elementary step cyclo[CH(SiCl₃)CHCHCHCH]* → C5H5* + SiCl₃* on TiSi(210) (Si termination, cell axes b < c < a)
functional: harmonic transition-state theory on optB88-vdW//rev-vdW-DF2
remark: the same calculation in rev-vdW-DF2 missed its lab check on barriers
200 °C forward rate constant, log10(k/s⁻¹): 4.7
300 °C forward rate constant, log10(k/s⁻¹): 6.0
400 °C forward rate constant, log10(k/s⁻¹): 6.9
log10(k_rev/s⁻¹) at 300 °C, per site at unit coverages: -8.4
reactive sticking coefficient at 300 °C (log10): -2.0

Ta [Im-3m, #229], glide on (110) with slip vector 1/2[1-11], 3% tensile strain normal to the plane, including the work done against the constant normal stress
functional: r2SCAN
remark: not checked against measurements
unstable stacking fault energy γ_usf with relaxation only normal to the slip plane: 652 mJ/m²
normalized displacement at the GSFE curve maximum, with atoms relaxed only normal to the fault plane: 0.5
peak restoring shear stress from the GSFE curve, normal-only relaxation: 7.13 GPa

gas-phase dissociative electron attachment e⁻ + Si(OMe)3(OtBu) → Si(OMe)3⁻ + OtBu
functional: B2GP-PLYP-D3(BJ)//ωB97X-D3(BJ)
remark: not checked against measurements
E_th (thermochemical, 0 K): 4.15 eV

gaseous bis(acetylacetonato)zinc (Zn(acac)2), C atom (bonded to O and 2 C; one of 4 alike), isolated, in vacuum
functional: RPBE ΔSCF on r²SCAN+rVV10 geometries
remark: its lab check passed, but lacked some of these elements
C 1s core ionization energy (vacuum-level reference, calibrated using one measured peak): 292.20 eV
ΔE_B(C 1s) relative to C bound to 4 H in CH₄(g): 1.36 eV

atomistic model 4 of SiO₂ on the (001) surface of silicon, Si atom (bonded to 4 O at 1.60 to 1.63 Å; 3.0 Å from the defect's centre; 5.7 Å into the amorphous SiO2 from the interface) at a Si dangling bond (backed by three O) (charge 0; spin moment 1 μB; 3.3 Å into the amorphous SiO2 from the interface) in a stack
functional: HSE06
remark: one small model of the interface
q_IAO(Si) in the ground state: 1.84 e

the gas-phase dissociative ionization e⁻ + ZrCl4(AsH3) → ZrCl4 + AsH3⁺ + 2 e⁻
functional: PBE0-D3(BJ)//ωB97X-D3(BJ)
remark: not checked against measurements
E_th (thermochemical, 0 K): 10.03 eV

wurtzite GaN [P6₃mc, #186], Si-Li pair (Si(Ga)–Li(Ga)), charge -1, Cs symmetry, local vibrational mode: the 5th highest of 5 found about its light atoms, in a phonon gap
functional: r2SCAN
remark: its lab check passed, but had no case like this; further local modes may be missing
change in harmonic wavenumber when the defect's silicon-28 atom is replaced by silicon-30: -5.6 cm^-1

Zr [P6₃/mmc, #194], S solute atom at an Zr lattice site near the I2 SF on (0001)
functional: r2SCAN
remark: not checked against measurements; the reference site may not be converged; a lower structure may be missing; may be too low, as whole planes slid
segregation energy at the site closest to the fault plane (negative = bound): -0.346 eV
E_seg at the most stable site near the fault, negative for binding: -0.472 eV

neutral Be atom interacting with a neutral Pt atom in vacuum, lowest-energy state found, with respect to the isolated atoms
functional: scalar-relativistic CCSD(T)
remark: not checked against measurements
V(r = 0.15 Å): 9049.8 eV
V(r = 0.2 Å): 4992.6 eV
V(r = 0.25 Å): 3056.9 eV
V(r = 0.3 Å): 2008.0 eV
V(r = 0.35 Å): 1369.1 eV
V(r = 0.4 Å): 955.5 eV

non-crystalline In–Ga–Zn oxide with [In]:[Ga]:[Zn] = 2:1:1, Zn atom (bonded to 4 O; 3.11 Å from the defect) at an O vacancy holding one H (charge -1; as H on metal; the missing O was bonded to 1 In and 2 Ga; nearest metals Ga at 1.9 Å, In at 2.0 Å, Ga at 2.7 Å, Zn at 3.1 Å and Zn at 3.3 Å)
functional: LAK on r²SCAN geometries
remark: such values missed their lab check; a learned potential made the glass; it may ionize in a larger cell; metals trap two of the electrons, and in HSE06 such forms are almost never as stable as charge +1
nuclear quadrupole coupling constant C_Q of ⁶⁷Zn: 28.8 MHz

silicon–carbon bond scission by the OH⁻ ion in water for SiC or SiCO modeled as the cluster Si(CH₂SiH₃)(OH)₂-CH₂SiH₃, 3 added explicit waters, c(etchant) = 1 mol/L, along the associative path
functional: r²SCAN-D4/SMD//B3LYP-D4
remark: this method missed its lab check; the change with temperature is unreliable
log10 of the per-bond transition state theory rate in s⁻¹ at 80 °C in 1 M etchant: -4.2

Mg-doped polar orthorhombic Hf₀.₅Zr₀.₅O₂ (Pca2₁) with Mg on 3.12% of cation sites and charge-compensating vacancies on 1.56% of O sites, (001) film, +2% biaxial strain, one Zr₁₆Hf₁₅MgO₆₃ SQS, lowest-barrier unconstrained switching path found, 32 f.u.
functional: r²SCAN+rVV10
remark: not checked against measurements; the path passes a structure below both polar states; its saddle is one of uniform reversal
energy barrier to polarisation reversal, ΔE_b: 16.6 meV per formula unit

C vacancy with 4 N in place of 4 Si beside it near the interface of SiO2 on the polar faces of 4H-SiC, 3.8 Å inside 4H-SiC from interface 1, SiO₂/4H-SiC on the (0001) Si face
functional: HSE06
remark: one site in one model; shallow levels aren't counted; includes a wider rearrangement of the stack
q(E_F = E_VBM), 4H-SiC: 3 e
stable charge state for E_F at the 4H-SiC conduction band minimum: -1 e

clean TiN(100) surface, ordered monolayer of the phosphonic acid C10H6F17O3P (R-PO(OH)2 → RPO3* + H2, R = 1H,1H,2H,2H-perfluorodecyl), 1-molecule cell, 2.8 molecules/nm²
functional: rev-vdW-DF2
remark: this kind of calculation missed its lab check
monolayer thickness d between the uppermost atoms of the uncoated substrate and of the molecules, neglecting H: 13.3 angstrom

non-crystalline In–Ga–Zn oxide with [In]:[Ga]:[Zn] = 4:2:3, O atom (bonded to 1 In and 3 Zn at 1.89 to 2.18 Å), quenched structure 3, no defects
functional: r2SCAN
remark: such values missed their lab check; a learned potential made the glass
¹⁷O C_Q: 2.40 MHz
asymmetry parameter η of the electric field gradient tensor: 0.69

the gas-phase ion-pair formation e⁻ + SiMe2(OMe)2 → SiMe(OMe)2⁺ + CH3⁻ + e⁻
functional: CCSD(T)//ωB97X-D3(BJ)
remark: not checked against measurements
E_th (thermochemical, 0 K): 9.95 eV

Hf₀.₅Zr₀.₅O₂:Ti (Pca2₁, Ti on 6.25% of cation sites), (001) film, -2% biaxial strain, one Hf₁₅Zr₁₅Ti₂O₆₄ SQS, lowest-barrier unconstrained switching path found, 32 f.u.
functional: LDA
remark: not checked against measurements; the path passes a structure below both polar states
energy barrier to polarisation reversal, ΔE_b: 30.5 meV per formula unit

Si-I, H-Ag pair (Hᵢ–Ag(Si)), total spin moment of 2 μB in the 0 charge state and 1 μB in the -1 charge state
functional: r2SCAN
remark: the spin is unsure; from an extrapolated curve; such barriers missed their lab check, and real ones can be far lower
classical thermal barrier for electron capture from the 1D configuration-coordinate model, starting charge state 0: 0.13 eV
classical hole-capture energy barrier from the crossing of the configuration-coordinate curves, initial charge -1: 0.39 eV

polar orthorhombic (Pca21) ZrO2 with Ge on 12.5% of the cation sites, with the dopants clustered on neighbouring sites, stress-free, Zr28Ge4O64 cell
functional: PBEsol
remark: not checked against measurements
mean high-frequency relative permittivity: 5.42

an antiparallel bilayer of HfSe2 sliding from AbC AcB to AbC BaC stacking, at +4% biaxial strain, sites lettered from the bottom, anions in capitals
functional: optB86b-vdW
remark: not checked against measurements
lattice parameter fixed to that of the isolated monolayer at the same strain: 3.878 angstrom
change in the electrostatic potential rise from the vacuum below to the vacuum above: -90.7 mV
switchable vertical polarization in 2D (half the absolute difference in areal dipole density between the two states): 0.401 pC/m
C11 component of the monolayer's 2D stiffness tensor: 56.9 N/m
C12 component of the monolayer's 2D stiffness tensor: 6.0 N/m

Ga₂O₃ in the amorphous phase, O atom (neighbours Ga at 1.76 Å (which has 4 O), Ga at 1.80 Å (4 O)), defect-free, melt-quenched sample 3, broadened by 1 eV, energy scale aligned to the experimental peak of ZnO
functional: r²SCAN with half a core hole
remark: such values missed their lab check; a learned potential made the glass
O K-edge onset energy (σ = 0.25 Mb): 532.28 eV
center of gravity of the O K-edge absorption from 528 to 548 eV: 539.23 eV
1st peak energy in O K-XANES (of 3 peaks): 535.1 eV
O K-edge NEXAFS peak energy (2nd peak out of 3): 539.6 eV
O K-edge XANES peak position (peak 3 of 3): 546.8 eV

low-density amorphous InGaZnO₄ (5.24 g/cm³), O atom (bonded to 1 In and 2 Ga; 3.53 Å from the defect) at interstitial H (charge +1; as a hydroxyl; nearest metals Ga at 2.5 Å, Zn at 2.5 Å, Zn at 2.9 Å, In at 3.1 Å and In at 3.4 Å)
functional: r2SCAN
remark: such values missed their lab check; a learned potential made the glass
¹⁷O C_Q: 6.42 MHz
asymmetry parameter η of the electric field gradient tensor: 0.23

the gas-phase reaction Ge(OEt)4 + H2O → Ge(OH)(OEt)3 + EtOH
functional: CCSD(T)//PBE0-D3(BJ)
remark: not checked against measurements
ΔH_298K for the reaction: 7.7 kJ mol⁻¹

a-In-Ga-O (cation ratio In:Ga = 3:1), O atom (neighbours In at 2.12 Å (which has 5 O), In at 2.15 Å (6 O), In at 2.31 Å (5 O), In at 2.33 Å (5 O); 2.76 Å from the defect) at an O vacancy holding one H (charge +1; as H on metal; the missing O was bonded to 3 In and 1 Ga; nearest metals In at 2.0 Å, In at 2.2 Å, In at 2.3 Å, Ga at 2.9 Å and In at 3.7 Å)
functional: LAK on r²SCAN geometries
remark: such values missed their lab check; a learned potential made the glass
¹⁷O C_Q: 2.47 MHz
asymmetry parameter η of the electric field gradient tensor: 0.71